With PBEsol, we obtain for Cs2 Sc1 Se4 Y1 in P-3m1 (under biaxial strain of +3.6% in the (11-20) plane, other dimensions fixed) an elastic strain energy of 21.14 meV atom⁻¹ and a mean in-plane stress σ_∥ (positive = tensile) of 2.968 GPa.
With LAK, we obtain for RaAs2O6 in P-31m a directionally averaged hole effective mass (harmonic mean) of 2.255 m_e.
Calculations on Mg4 Rb1 Sb3 in P4/mmm (uniaxially strained by +1% along [001], zero transverse strain) with mTASK yield a theoretical VBM–CBM gap of 2.01 eV.
With evGW0@PBEsol, we obtain for Al1 Cl7 Se1 in P1 a theoretical VBM–CBM gap of 5.78 eV.
Calculations on WCo8 in I4/mmm with WC yield an electronic density of states near the Fermi level (within about 0.2 eV) of 1.267 states/eV per atom, a spin polarization P close to the Fermi level of -59.08 % and a largest local magnetic moment (spin contribution) of 1.342 μB.
Calculations on CdCrF6 in R-3 (on the lattice of CdMoF6) with LDA yield a theoretical VBM–CBM gap of 0.00 eV.
With MACE-MPA-0 (machine-learned potential), we obtain for Ag3 Cu4 Sn3 in P3m1 a bulk modulus of 67 GPa.
Calculations on Hf2 O1 Ti1 in Cc with HSE06 yield an E_form of -1.38 eV atom⁻¹.